SnSi4Ge5 (R3m, #160), under biaxial strain of -0.5% in the (10-10) plane | DFT-PBEsol | theoretical band gap 0.00 eV
PbS (P6_3/mmc, #194) | DFT-PBEsol | theoretical band gap 1.34 eV; vs experimental value: PbS (Fm-3m): band gap 0.41 eV (direct)
Zr4Al2CN (P-3m1, #164), in the Ti4Al2CN lattice | vdW-DF-C09 | theoretical band gap 0.00 eV
CsLuC2O6 (C2/c, #15), under uniaxial strain of +1% in the [100] direction | DFT-PBE | theoretical band gap 4.28 eV
GaSe, two-dimensional (2D) nanosheet | DFT-r2SCAN | theoretical band gap 2.26 eV
Cs2SiSe3 (C2/m, #12), [001], [010] shear strain component = +5.4% | GW (G₀W₀@PBE) | theoretical band gap 3.80 eV
Pb2ZnF6 (I4/mmm, #139) | HSE06@PBE | theoretical band gap 5.60 eV
AgGaS2 (P-4m2, #115) | LAK | theoretical band gap 1.53 eV; vs experimental value: AgGaS2 (chalcopyrite, I-42d): band gap 2.7 eV (298 K)
InGa2AlO6 (R3, #146) | PBE+D4 | theoretical band gap 2.33 eV
Ga4PAsSb2 (Cm, #8), (001) biaxial strain, ε∥ = +1.6%, ε⊥ = 0 | optB88-vdW | theoretical band gap 0.00 eV
MgCdCu2O4 (P4mm, #99) | r2SCAN+rVV10 | theoretical band gap 0.00 eV
Ga7N4P3 (R3m), +3% uniaxial strain along [0001], other dimensions held | DFT-PBEsol | theoretical band gap 0.00 eV
cassiterite (SnO2) | DFT (LDA) | theoretical band gap 0.60 eV; vs experimental value: band gap 3.6 eV (n-type)
Li2TaAsO6 (R3, #146) | vdW-DF | theoretical band gap 2.77 eV
ScSbSeTe2, sheet | DFT-PBEsol | theoretical band gap 1.01 eV
Na3AuH4O4 (Cm, #8) | DFT-r2SCAN | theoretical band gap 0.48 eV